[r2SCAN+rVV10] amorphous SiO2 with 4.1 OH/nm², H2 adsorbed on a full inhibitor layer of HCOOH (bound by HCOOH + OH* → CHO2* + H2O; 4.1 per nm²), in-plane cell area 1.45 nm² (remark: one patch of a glass that a learned potential made; the slab has a lower form): closest H···O contact, H of the molecule to O of the surface = 2.79 angstrom, Bader charge of the adsorbate = 0.01 e
[HSE06 on r2SCAN geometries] a-InGaZnO4 at a low density of 4.75 g/cm³, O atom (bonded to 2 In and 1 Ga; 3.42 Å from the defect) at an O vacancy holding one H (charge -1; as H on metal; the missing O was bonded to 2 In, 1 Ga and 1 Zn; nearest metals Ga at 1.7 Å, Zn at 2.6 Å, In at 2.6 Å, In at 3.0 Å and Zn at 3.4 Å) (remark: such values missed their lab check; a learned potential made the glass; it may ionize in a larger cell; metals trap two of the electrons, and in HSE06 such forms are almost never as stable as charge +1; includes a lasting rearrangement of the glass): ¹⁷O quadrupole coupling constant (C_Q) = 5.44 MHz